First-principles data

monoclinic Cd3N2 (C2/m, No. 12) by r²SCAN → mean distance from the Cd site to its first shell of neighbours 2.438 Å
Ca2Cd3Cu2 (C2/m) by r²SCAN → mean distance from the Cd site to its first shell of neighbours 3.064 Å
Cd4HfGeO8 (C2/m) by r²SCAN → mean distance from the Cd site to its first shell of neighbours 2.264 Å
monoclinic SrCd2Sn2 (P21/m, No. 11) by r²SCAN → mean distance from the Cd site to its first shell of neighbours 2.967 Å
orthorhombic YCd4 (Pmma, No. 51) by PBEsol (remark: doubtful: a label or description may not fit the structure that was computed) → mean distance from the Cd site to its first shell of neighbours 2.890 Å